## elementary step Si3H8* → SiH3SiH2* + SiH3* on NiSi(111) (Ni/Si termination) precovered with 1.7 CH2CHCH2 per nm², 1.16 nm² cell
r2SCAN+rVV10//rev-vdW-DF2 results
remark: the same calculation in rev-vdW-DF2 missed its lab check on clean surfaces' barriers; getting through the layer probably has a higher barrier; the saddle is mainly another motion than the bond's breaking; the top lies below the separated reactants or products
ETS − EIS, with the adsorbed reactant as initial state: -0.13 eV
ETS − E(separately adsorbed products): 1.52 eV
saddle-point energy with respect to the gaseous reactant: -0.75 eV
ETS(covered) − ETS(clean), both relative to the gas phase: -0.50 eV

## surface reaction SiCl3CH2CHCH2_ads → SiCl2CH2CHCH2_ads + Cl_ads on CoSi2(110), Co/Si termination
r2SCAN+rVV10//rev-vdW-DF2 results
remark: the same calculation in rev-vdW-DF2 missed its lab check
ETS − EIS, with the adsorbed reactant as initial state: 0.63 eV
saddle-point energy with respect to the gaseous reactant: -0.99 eV

## amorphous In-Ga-Zn oxide (In:Ga:Zn = 2:3:1), O atom (of a hydroxyl; neighbours In at 2.20 Å (which has 6 O), In at 2.24 Å (5 O), In at 2.26 Å (5 O); H at 0.980 Å; 0.98 Å from the defect) at interstitial H (charge +1; as a hydroxyl; nearest metals Zn at 2.5 Å, Ga at 2.6 Å, In at 2.6 Å, In at 2.7 Å and In at 2.7 Å)
DFT-r2SCAN results
remark: not checked against measurements; a learned potential made the glass; without the cell's charged background, about 0.2 eV higher per unit of positive charge; with the core hole its sign may differ
initial-state oxygen 1s core-electron binding energy minus its mean value in the film without defects: 0.83 eV
O 1s BE shift (initial state only, same atom, defective minus pristine): 1.55 eV

## α-cristobalite SiO2(101) surface with 4.9 single silanol groups/nm², reaction O-H* + O-AlMe(OiPr)* → (O)2Al(OiPr)* + CH4 (later ligand exchange; following O-H* + AlMe2(OiPr) → O-AlMe(OiPr)* + CH4; the grafted Al is bonded to one O and one OH of the surface), 1.63 nm² cell
r2SCAN+rVV10 results
ΔE_ZPE for the activation barrier: -0.11 eV
change in zero-point energy on reaction to the separated products: -0.03 eV

## tantalum nitride (TaN) [P-6m2, No. 187], Ga at the N position
optB86b-vdW on r2SCAN geometries results
remark: not checked against measurements; may not be converged with the cell's size
heat of solution of gallium (references: bulk Ga, N2): 8.41 eV

## the reaction SiH2Br2* → SiH2Br* + Br* on Si-terminated ZrSi2(021) (axes c < a < b)
harmonic transition-state theory on RPBE//rev-vdW-DF2 results
remark: the saddle is mainly another motion than the bond's breaking; the reactant is unbound in this method, so this means little
log10 of the forward rate constant in s⁻¹ at 200 °C: 9.1
log10 of the forward rate constant in s⁻¹ at 300 °C: 9.7
log10 of the forward rate constant in s⁻¹ at 400 °C: 10.1

## diamond (carbon), N interstitial, charge 0, C2v symmetry, local vibrational mode: the 2nd highest of 2
HSE06 at r2SCAN's lattice results
harmonic frequency ω: 1498 cm-1

## substitutional Se on the site of a threefold N with two Si and one Ga neighbours, near the Si3N4/polar Al0.25Ga0.75N interface, 1.3 Å into the amorphous Si3N4 from interface 1, the metal face, (0001), of Al0.25Ga0.75N against Si3N4
HISS results
remark: one site in one model; not checked against measurements
passivation reaction energy (negative if exothermic) exchanging atoms with trigonal Se and N2 molecules (Fermi level at mid-gap of Al0.25Ga0.75N): 0.16 eV

## Si(111), with one OH on each top Si atom, ordered monolayer of the aminosilane C8H21NSi (O-H* + R-SiMe2(NMe2) → O-SiMe2R* + HNMe2, R = butyl), 2.23 molecules per nm², 2 per cell
r2SCAN+rVV10 on rev-vdW-DF2 geometries results
remark: not checked against measurements
per-molecule reaction energy ΔEr (from the uncoated surface and gaseous reactant, ΔEr < 0 favorable): -1.08 eV

## a Si vacancy with added H near the interface of SiO2 on the polar faces of 4H-SiC, 0.7 Å into the 4H-SiC from interface 1, the Si face, (0001), of 4H-SiC against SiO2
HISS results
remark: one site in one model; a metastable level in HSE06; the passivant doesn't stay bonded at the defect; the defect moves or rebonds away from this site; includes a wider rearrangement of the stack; its depth differs with its charge; a broken-symmetry spin state; the same calculation in HSE06 missed its lab check
(+2/+1) charge transition level above the VBM of 4H-SiC: 1.28 eV

## m-hafnium oxide, Nb at the Hf position next to a missing O atom, charge -2, spin 1/2, on the O site with 4 Hf at a mean 2.20 Å, about C1 symmetry, nucleus: Hf with 6 O at 2.01 to 2.31 Å, 3.1 Å from the atom with the most spin
DD-PBE0 on HSE06 geometries results
remark: hardly checked against measurements for such a metal; the isotropic part lacks core polarization
A_iso(¹⁷⁷Hf): -18.2 MHz
¹⁷⁷Hf anisotropic hyperfine parameter b (A∥ = a + 2b): 0.66 MHz

## bare W(110) slab, surface W atom (bonded to 10 W, and to 3 C of the adsorbate; 0.1 Å above the adsorbate-free surface's top heavy atom) beside intact adsorbed benzaldehyde, coverage 0.88 per nm²
r2SCAN ΔSCF on r2SCAN+rVV10 geometries results
remark: its lab check passed, but had no case like this
W 4f7/2 core-level binding energy (CLBE, Fermi-level reference, aligned to one measured peak): 31.25 eV
W 4f7/2 BE shift from the substrate signal: -0.14 eV
initial-state contribution to the W 4f7/2 core-level shift relative to the substrate peak: 0.01 eV
W 4f7/2 final-state shift vs. the substrate line: -0.15 eV